1. triclinic K2Au4AsP (space group P1, #1): DFT-PBEsol hole mass (harmonic mean over directions) 0.154 m_e, energy relative to the I-4 order 1.009 meV/atom
2. Sr2ScAuO6 (space group Fm-3m), at 9 GPa: DFT-HSE06 (remark: doubtful) hole mass (harmonic mean over directions) 2.336 m_e
3. rhombohedral LiYTi2O6 (space group R3, #146), uniaxial strain ε = +1% along [11-20]: DFT-PBEsol (remark: doubtful) hole mass (harmonic mean over directions) 6.823 m_e
4. CBrAs (space group R3m), -1.5% biaxial strain in the (0001) plane: GLLB-SC hole mass (harmonic mean over directions) 1.436 m_e
5. monoclinic C10H22Cl4Se2Sn (space group C2/c, #15), 2 GPa: r²SCAN+D3(BJ) (remark: doubtful) hole mass (harmonic mean over directions) 4.745 m_e
6. monoclinic C6H2Br4 (space group P2_1/c, #14): DFT (LDA) (remark: doubtful) hole mass (harmonic mean over directions) 1.235 m_e
7. monoclinic C10H8N2 (space group P2_1/c, #14): HSE06+D3 (remark: doubtful) hole mass (harmonic mean over directions) 4.457 m_e
8. monoclinic CdPO2F (space group P2_1/m, #11): r²SCAN+D3(BJ) hole mass (harmonic mean over directions) 1.448 m_e
9. Ga5Al3Sb8 (space group R3m): DFT-r2SCAN hole mass (harmonic mean over directions) 0.110 m_e
10. orthorhombic Cs2Te3 (space group Cmc2_1, #36), uniaxial strain ε = +2% along [100]: AM05 hole mass (harmonic mean over directions) 1.213 m_e
11. monoclinic C2I4O2Pt2 (space group C2/c, #15), 1 GPa: HSE06+D3(BJ) (remark: doubtful) hole mass (harmonic mean over directions) 1.590 m_e
12. trigonal PbMn2Cl6 (space group P-31m, #162): DFT-PBEsol (remark: doubtful) hole mass (harmonic mean over directions) 1.214 m_e
13. CsFeF6 (space group R-3): MS1 hole mass (harmonic mean over directions) 6.049 m_e, largest spin moment on one atom 2.364 μB
14. KNbO3 (space group Amm2), +1.5% shear strain between [001] and [100]: mBJ (remark: doubtful) hole mass (harmonic mean over directions) 1.950 m_e
15. hexagonal KSrSb (space group P6_3/mmc, #194): DFT-r2SCAN hole mass (harmonic mean over directions) 0.193 m_e, shear modulus (Hill average) 17.75 GPa, Young's modulus (Hill average) 43.69 GPa, elastic constant C11 52.50 GPa, elastic constant C12 23.11 GPa
16. tetragonal Cs3TeO4F (space group I4/mcm, #140): DFT-HSE06 (remark: doubtful) hole mass (harmonic mean over directions) 3.111 m_e
17. orthorhombic SrPb3Zr2S4Te4 (space group Amm2, #38), fixed Ba3SrZr2S4Te4 cell: DFT-PBEsol (remark: doubtful: the gap is so narrow that the bands may be inverted) hole mass (harmonic mean over directions) 0.496 m_e
18. monoclinic C5H5FBrN (space group P2_1/m, #11), 3 GPa: r²SCAN+D3(BJ) hole mass (harmonic mean over directions) 1.830 m_e
19. triclinic C16H11N3 (space group P-1, #2), 4 GPa: HLE16 hole mass (harmonic mean over directions) 2.286 m_e
20. Ga4Se3S (space group P63mc), at 4.5 GPa: AK13 hole mass (harmonic mean over directions) 0.406 m_e
21. HfZr3O8 (space group C2/m): AM05 hole mass (harmonic mean over directions) 2.165 m_e
22. monoclinic K2AlGaS4 (space group C2, #5): TASK (remark: doubtful) hole mass (harmonic mean over directions) 2.572 m_e
23. orthorhombic C4H16Cl6N2Pt (space group Immm, #71), uniaxial [100] strain of -2.4%, laterally clamped: WC (remark: doubtful) hole mass (harmonic mean over directions) 4.758 m_e
24. tetragonal AgNa2VSe4 (space group I-42m, #121): DFT (LDA) hole mass (harmonic mean over directions) 0.684 m_e